Computed values

DFT (PBEsol) run on Cl2MnO2Sr2 in I4/mmm, -1.6% [001] uniaxial strain finished: mean density of states in a window of roughly ±0.2 eV centred on EF = 0.324 states/eV per atom, spin polarization near the Fermi level = -72.05 %, maximum site-projected spin moment = 3.491 μ_B, strain-induced change in total energy = 1.038 meV atom⁻¹, longitudinal stress in uniaxial tension (+) or compression (−) = -1.189 GPa
DFT-LDA run on Al2GaN2P in P3m1, [11-20] axis strained by -2.25%, remaining dimensions unchanged finished: mean density of states in a window of roughly ±0.2 eV centred on EF = 0.101 states/eV per atom, strain-induced change in total energy = 5.073 meV atom⁻¹, longitudinal stress in uniaxial tension (+) or compression (−) = -5.270 GPa
hybrid DFT (HSE06) run on MoN4Ti2V in P-6m2 finished: mean density of states in a window of roughly ±0.2 eV centred on EF = 0.388 states/eV per atom
r2SCAN+rVV10 run on AlNPSb in P222_1 finished: mean density of states in a window of roughly ±0.2 eV centred on EF = 0.126 states/eV per atom
AM05 run on NiGa2Se4 in P-42m finished: mean density of states in a window of roughly ±0.2 eV centred on EF = 0.659 states/eV per atom, spin polarization near the Fermi level = -22.85 %, maximum site-projected spin moment = 0.889 μ_B
DFT (PBEsol) run on Pt5V in Cmmm finished: mean density of states in a window of roughly ±0.2 eV centred on EF = 1.132 states/eV per atom, spin polarization near the Fermi level = 19.63 %, modulus of rigidity (Hill average) = 107.4 GPa, polycrystalline Young's modulus (Hill) = 285.7 GPa, maximum site-projected spin moment = 0.598 μ_B, Hill-averaged Poisson ratio = 0.330
r2SCAN+SOC run on PRh4Si in R-3m finished: mean density of states in a window of roughly ±0.2 eV centred on EF = 0.455 states/eV per atom
optB86b-vdW run on YZn2Zr in P4/mmm finished: mean density of states in a window of roughly ±0.2 eV centred on EF = 0.869 states/eV per atom, Fermi-surface average of vF = 2.411 10⁵ m/s
hybrid DFT (HSE06) run on BaCd2PtSi in I4mm finished: mean density of states in a window of roughly ±0.2 eV centred on EF = 0.327 states/eV per atom
rVV10 run on CaPt2TiY in I-4m2, fixed CaScTiPt2 cell finished: mean density of states in a window of roughly ±0.2 eV centred on EF = 0.789 states/eV per atom
rev-vdW-DF2 run on Pd2SrZr in P4/mmm, -1.5% biaxial strain in (001), no Poisson relaxation finished: mean density of states in a window of roughly ±0.2 eV centred on EF = 0.669 states/eV per atom, strain-induced change in total energy = 6.081 meV atom⁻¹, average in-plane stress (tensile positive) = -2.983 GPa
TM run on Au3BiInSn in R3 finished: mean density of states in a window of roughly ±0.2 eV centred on EF = 0.425 states/eV per atom
DFT (r2SCAN) run on BPd2 in Pnnm, -1% [001] uniaxial strain finished: mean density of states in a window of roughly ±0.2 eV centred on EF = 0.255 states/eV per atom, strain-induced change in total energy = 0.633 meV atom⁻¹, longitudinal stress in uniaxial tension (+) or compression (−) = -1.639 GPa
BLYP run on Pt2SrY in Amm2 finished: mean density of states in a window of roughly ±0.2 eV centred on EF = 0.487 states/eV per atom, Fermi-surface average of vF = 4.861 10⁵ m/s
HISS+SOC run on Mo2NbSe2Te4 in P3m1, biaxially strained by -3% in the (0001) plane finished: mean density of states in a window of roughly ±0.2 eV centred on EF = 0.309 states/eV per atom
DFT-LDA run on NbNiSi in Imma finished: mean density of states in a window of roughly ±0.2 eV centred on EF = 0.674 states/eV per atom